CHGNet 0.3.0 (machine-learned potential) gives Ba$_{3}$Ta$_{2}$O$_{3}$S$_{4}$ in P6$_{3}$, No. 173 a wavenumber of the lowest-lying optical phonon at the Brillouin zone centre (negative if imaginary) of 29.32 cm-1.
Stillinger-Weber (force field) gives HgZn$_{4}$S$_{2}$Se$_{3}$ in R3m, No. 160 (remark: without LO-TO splitting) a top zone-centre optical mode of 450 cm-1.
DFT (r2SCAN) predicts that Sc$_{2}$Pd$_{3}$ZnSi$_{4}$ in P$\bar{4}$m2, No. 115 has a wavenumber of the lowest-lying optical phonon at the Brillouin zone centre (negative if imaginary) of 79.89 cm-1.
DFT (LDA) predicts that C$_{6}$H$_{10}$INO$_{2}$ in P$\bar{1}$, No. 2 (at p = 8 GPa) has a hole effective mass (harmonic mean over directions) of 1.950 m₀.
DFT (PBEsol) gives In3Ga3PSb5 in Pmm2 (-3.6% biaxial strain in the (001) plane) an atomic volume of 23.4 A^3/atom.
r²SCAN+D3(BJ) predicts that ordered PtS$_{1.6}$Se$_{0.4}$ in P$\bar{3}$m1, No. 164 has an atomic volume of 19.0 A^3/atom.
SevenNet-l3i5 (machine-learned potential) predicts that GdLu$_{5}$N$_{6}$ in C2/m, No. 12 has an atomic volume of 13.8 A^3/atom.
hybrid DFT (HSE06) gives HgZn4S3Se2 in Imm2 (-1.2% biaxial strain in the (100) plane) a calculated minimum direct energy gap of 2.089 eV, a ΔE vs. the undeformed cell of 2.614 meV/atom and an average in-plane stress (tensile positive) of -1.482 GPa.
DFT (PBEsol) gives Ca$_{2}$SbI in P3m1, No. 156 an E$_{form}$ of -1.30 eV/atom.
BLYP predicts that InSiP in R3m, No. 160 has an E$_{form}$ of -0.13 eV/atom.
DFT (r2SCAN) gives GaAl$_{3}$PAs$_{3}$ in P3m1, No. 156 a unit-cell edge length a of 3.967 Å, a lattice parameter c of 13.05 Å, a ρ of 3.795 g/cm3 and an average nearest-neighbor distance ⟨d$_{NN}$⟩ of 2.422 Å.
DFT (PBEsol) predicts that indium gallium aluminum arsenide (InGaAl5As7) in R3m, No. 160 (same cell size and shape as InGaAl5P7) has a C33 of 176.9 GPa, a C44 of 30.46 GPa, an isotropic Poisson ratio (VRH) of 0.350, a v$_{L}$ (polycrystal) of 5.738 km/s, an isotropic aggregate V$_{S}$ of 2.757 km/s and a Debye temperature from elastic wave velocities of 334.2 K.